Computed values

ordered Ba₀.₅Sr₀.₂₅Ca₀.₂₅TiO₃ (I4/mmm), -3% biaxial (110) strain at constant perpendicular cell length
functional: DFT-PBEsol
calculated Eg: 1.83 eV

B₆P₃AsSb₂ (Pm)
functional: r²SCAN0
calculated Eg: 1.92 eV

Pt2GeSi (Pmc21), +3% biaxial strain in the (001) plane
functional: DFT-PBE
calculated Eg: 0.00 eV

YPt₅ (P6/mmm)
functional: DFT-PBEsol
calculated Eg: 0.00 eV